{"compound": "the reactant complex of the gas-phase oxidative addition MoBr4 + NH3 → MoH(NH2)Br4", "system": "triplet", "method": "ωB97M-V//ωB97X-D3(BJ)", "remark": "not checked against measurements", "enthalpy at 298 K relative to the separated reactants [kJ/mol]": -105.2}
{"compound": "post-reactive complex for Rh(CH2CHCH2)3 + SiH2Cl2 → Rh(CH2CHCH2)2(SiHCl2) + CH3CHCH2 (silylation, gas phase)", "system": "singlet state", "method": "PBE0-D3(BJ)//ωB97X-D3(BJ)", "remark": "not checked against measurements", "enthalpy at 298 K relative to the separated reactants [kJ/mol]": -116.2}
{"compound": "reactant complex of the gas-phase abstraction Ru(C6H6)(chd) + CH3 → Ru(cyclo[CH2CHCHCHCHCH])(C6H6) + CH4", "system": "doublet; chd: 1,3-cyclohexadiene", "method": "PW6B95-D3(BJ)//ωB97X-D3(BJ)", "remark": "not checked against measurements", "enthalpy at 298 K relative to the separated reactants [kJ/mol]": -4.8}
{"compound": "product complex of the gas-phase protolysis RhCp(CO)2 + N2H4 → Rh(NH2NH)(CO)2 + CpH", "system": "singlet state", "method": "r2SCAN-D4//ωB97X-D3(BJ)", "remark": "not checked against measurements", "enthalpy at 298 K relative to the separated reactants [kJ/mol]": 48.0}
{"compound": "post-reaction complex in the gas-phase reaction of MoOCl4 with Si(OSiH3)3 to give MoOCl3 and SiCl(OSiH3)3", "system": "doublet; second reactant: a molecular model of an E′ centre, which is a threefold Si with an unpaired electron; surface modeled: silica", "method": "r2SCAN-D4//ωB97X-D3(BJ)", "remark": "not checked against measurements", "enthalpy at 298 K relative to the separated reactants [kJ/mol]": -290.6}
{"compound": "reactant complex of the gas-phase oxidative addition Ru(CH3)Cp(CO) + SiH2Cl2 → RuH(SiHCl2)(CH3)Cp(CO)", "system": "singlet state", "method": "PBE0-D3(BJ)//ωB97X-D3(BJ)", "remark": "not checked against measurements", "enthalpy at 298 K relative to the separated reactants [kJ/mol]": -63.1}
{"compound": "reactant complex of the gas-phase oxidative addition Ru(tmm)(CO)2 + Si2H6 → Ru(SiH3)2(tmm)(CO)2", "system": "singlet; tmm: trimethylenemethane", "method": "r2SCAN-D4//ωB97X-D3(BJ)", "remark": "not checked against measurements", "enthalpy at 298 K relative to the separated reactants [kJ/mol]": -114.3}
{"compound": "prereaction complex for the ligand exchange NbF5(g) + Al(C2H5)3(g) → Nb(C2H5)F4(g) + Al(C2H5)2F(g)", "system": "singlet state", "method": "PW6B95-D3(BJ)//ωB97X-D3(BJ)", "remark": "not checked against measurements", "enthalpy at 298 K relative to the separated reactants [kJ/mol]": -43.5}
{"compound": "reactant complex of the gas-phase reaction Ru(chd)(CO)2 + Si(OH)(NH2)3 → RuH(OSi(NH2)3)(chd)(CO)2", "system": "singlet; second reactant: a molecular model of a silanol on nitride; surface modeled: silicon nitride; chd: 1,3-cyclohexadiene", "method": "ωB97M-V//ωB97X-D3(BJ)", "remark": "not checked against measurements", "enthalpy at 298 K relative to the separated reactants [kJ/mol]": -109.7}
{"compound": "reactant complex for HfI4 + Si(OH)2(OSiH3)2 → Hf(OSi(OH)(OSiH3)2)I3 + HI in the gas phase", "system": "singlet; second reactant: a molecular model of a geminal silanol; surface modeled: silica", "method": "PW6B95-D3(BJ)//ωB97X-D3(BJ)", "remark": "not checked against measurements", "enthalpy at 298 K relative to the separated reactants [kJ/mol]": -97.9}
{"compound": "reactant complex of the gas-phase reaction Ru(EtCp)(dmpd) + C6H5OH → Ru(OC6H5)(EtCp) + Hdmpd", "system": "singlet; second reactant: a molecular model of a phenolic hydroxyl; surface modeled: an oxidised carbon mask, or a resist; Hdmpd: 2,4-dimethyl-1,3-pentadiene, dmpd: 2,4-dimethylpentadienyl", "method": "ωB97M-V//ωB97X-D3(BJ)", "remark": "not checked against measurements", "enthalpy at 298 K relative to the separated reactants [kJ/mol]": -40.3}
{"compound": "product complex of the gas-phase reaction Hf(CH3CH(CH3)O)4 + SiH3OH → Hf(CH3CH(CH3)O)3(OSiH3) + CH3CH(CH3)OH", "system": "singlet; second reactant: a molecular model of a lone silanol, in its smallest model; surface modeled: silica", "method": "PBE0-D3(BJ)//ωB97X-D3(BJ)", "remark": "not checked against measurements", "enthalpy at 298 K relative to the separated reactants [kJ/mol]": -79.8}
{"compound": "initial complex formed between Nb(CH3)3Cl2 and SiH2 in the gas phase en route to the insertion product Nb(SiH2Cl)(CH3)3Cl", "system": "singlet state", "method": "PW6B95-D3(BJ)//ωB97X-D3(BJ)", "remark": "not checked against measurements", "enthalpy at 298 K relative to the separated reactants [kJ/mol]": -106.8}
{"compound": "reactant complex of the gas-phase reaction Hf(CH3O)3Cp + Si(OH)2(OSiH3)2 → Hf(OSi(OH)(OSiH3)2)(CH3O)3 + CpH", "system": "singlet; second reactant: a molecular model of a geminal silanol; surface modeled: silica", "method": "PW6B95-D3(BJ)//ωB97X-D3(BJ)", "remark": "not checked against measurements", "enthalpy at 298 K relative to the separated reactants [kJ/mol]": -62.2}
{"compound": "product complex of the gas-phase ligand exchange Ru(C2H5)Cp(CO)2 + AlCl3 → RuCpCl(CO)2 + Al(C2H5)Cl2", "system": "singlet state", "method": "r2SCAN-D4//ωB97X-D3(BJ)", "remark": "not checked against measurements", "enthalpy at 298 K relative to the separated reactants [kJ/mol]": -56.2}
{"compound": "the reactant complex of the gas-phase reaction MoH2Cp2 + Si(OH)(OSiH3)3 → MoHCp2(OH) + SiH(OSiH3)3", "system": "singlet; second reactant: a molecular model of a lone silanol; surface modeled: silica", "method": "PBE0-D3(BJ)//ωB97X-D3(BJ)", "remark": "not checked against measurements", "enthalpy at 298 K relative to the separated reactants [kJ/mol]": -50.9}
{"compound": "complex of MoF5 with atomic hydrogen that precedes the gas-phase abstraction yielding MoF4 and HF", "system": "triplet state", "method": "ωB97M-V//ωB97X-D3(BJ)", "remark": "not checked against measurements", "enthalpy at 298 K relative to the separated reactants [kJ/mol]": 0.8}
{"compound": "an intermediate of the gas-phase ligand exchange WF6 + AlH(CH3)2 → WHF5 + Al(CH3)2F", "system": "singlet, with both the old and the new bonds", "method": "ωB97M-V//ωB97X-D3(BJ)", "remark": "not checked against measurements", "enthalpy at 298 K relative to the separated reactants [kJ/mol]": -88.6}
{"compound": "gas-phase SnCl2 + Si2H6 ligand-exchange product complex before dissociation into SnHCl and SiH3SiH2Cl", "system": "singlet state", "method": "r2SCAN-D4//ωB97X-D3(BJ)", "remark": "not checked against measurements", "enthalpy at 298 K relative to the separated reactants [kJ/mol]": 31.5}
{"compound": "reactant complex of the gas-phase ligand exchange TiCpCl3 + Al(CH3)3 → Ti(CH3)CpCl2 + Al(CH3)2Cl", "system": "singlet state", "method": "PBE0-D3(BJ)//ωB97X-D3(BJ)", "remark": "not checked against measurements", "enthalpy at 298 K relative to the separated reactants [kJ/mol]": -39.3}
{"compound": "encounter complex in the gas-phase formation of Mo(OSiH2OSiH2OH)(OH)F4 from MoOF4 and HOSiH2OSiH2OH", "system": "singlet; second reactant: a molecular model of a pair of neighbouring silanols; surface modeled: silica", "method": "PW6B95-D3(BJ)//ωB97X-D3(BJ)", "remark": "not checked against measurements", "enthalpy at 298 K relative to the separated reactants [kJ/mol]": -76.9}
{"compound": "the reactant complex of the gas-phase oxidative addition Ir(acac)(CO) + HI → IrH(acac)I(CO)", "system": "singlet; acac: acetylacetonate", "method": "PBE0-D3(BJ)//ωB97X-D3(BJ)", "remark": "not checked against measurements", "enthalpy at 298 K relative to the separated reactants [kJ/mol]": -128.8}
{"compound": "the reactant complex of the gas-phase ligand exchange IrF6 + SiH3N(CH3)2 → Ir(N(CH3)2)F5 + SiH3F", "system": "quartet", "method": "r2SCAN-D4//ωB97X-D3(BJ)", "remark": "not checked against measurements; strong spin-orbit coupling is left out", "enthalpy at 298 K relative to the separated reactants [kJ/mol]": -89.6}
{"compound": "an intermediate of the gas-phase ligand exchange VOCl3 + BH3 → VH(O)Cl2 + BH2Cl", "system": "singlet, with both the old and the new bonds", "method": "ωB97M-V//ωB97X-D3(BJ)", "remark": "not checked against measurements", "enthalpy at 298 K relative to the separated reactants [kJ/mol]": -48.5}
{"compound": "reactant complex for gas-phase oxidative addition of H2O to Pt(CH3)2 to give PtH(CH3)2(OH)", "system": "singlet state", "method": "r2SCAN-D4//ωB97X-D3(BJ)", "remark": "not checked against measurements", "enthalpy at 298 K relative to the separated reactants [kJ/mol]": -50.2}
{"compound": "intermediate of the gas-phase ligand exchange Al(CH3CH(CH3)O)(CH3)2 + AlCl3 → Al(CH3CH(CH3)O)(CH3)Cl + Al(CH3)Cl2", "system": "total spin 0, having both the existing and the new bonds", "method": "PW6B95-D3(BJ)//ωB97X-D3(BJ)", "remark": "not checked against measurements", "enthalpy at 298 K relative to the separated reactants [kJ/mol]": -122.0}
{"compound": "reactant complex of the gas-phase reaction Hf(CH3O)(MeCp)2(CH3) + SiH3NHSiH3 → Hf(N(SiH3)2)(CH3O)(MeCp)(CH3) + MeCpH", "system": "singlet; second reactant: a molecular model of an imide bridge; surface modeled: silicon nitride; MeCpH: 1-methylcyclopentadiene", "method": "r2SCAN-D4//ωB97X-D3(BJ)", "remark": "not checked against measurements", "enthalpy at 298 K relative to the separated reactants [kJ/mol]": -29.5}
{"compound": "gas-phase InCl3 + Al(C2H5)3 ligand-exchange product complex before dissociation into In(C2H5)Cl2 and Al(C2H5)2Cl", "system": "singlet state", "method": "r2SCAN-D4//ωB97X-D3(BJ)", "remark": "not checked against measurements", "enthalpy at 298 K relative to the separated reactants [kJ/mol]": -211.2}
{"compound": "the reactant complex of the gas-phase reaction HfI4 + cyclo[NHSiH2NHSiH2] → Hf(cyclo[NSiH2NHSiH2])I3 + HI", "system": "singlet; second reactant: a molecular model of a silazane ring of two Si; surface modeled: silicon nitride", "method": "PBE0-D3(BJ)//ωB97X-D3(BJ)", "remark": "not checked against measurements; a structure keeps a stray imaginary mode", "enthalpy at 298 K relative to the separated reactants [kJ/mol]": -88.8}
{"compound": "the reactant complex of the gas-phase reaction HfCl4 + Si(CH3)(OSiH3)3 → Hf(CH3)Cl3 + SiCl(OSiH3)3", "system": "singlet; second reactant: a molecular model of a methyl; surface modeled: a low-k organosilicate", "method": "PW6B95-D3(BJ)//ωB97X-D3(BJ)", "remark": "not checked against measurements", "enthalpy at 298 K relative to the separated reactants [kJ/mol]": -56.5}
{"compound": "intermediate of the gas-phase ligand exchange Ti(N(CH3)2)4 + SiH2Cl2 → Ti(N(CH3)2)3Cl + SiH2ClN(CH3)2", "system": "singlet state, off-pathway, with both old and new bonds present", "method": "PBE0-D3(BJ)//ωB97X-D3(BJ)", "remark": "not checked against measurements", "enthalpy at 298 K relative to the separated reactants [kJ/mol]": -27.7}
{"compound": "reactant complex for gas-phase oxidative addition of CH3CH2I to Ru(CO)4 to give Ru(C2H5)I(CO)4", "system": "singlet state", "method": "ωB97M-V//ωB97X-D3(BJ)", "remark": "not checked against measurements", "enthalpy at 298 K relative to the separated reactants [kJ/mol]": -74.2}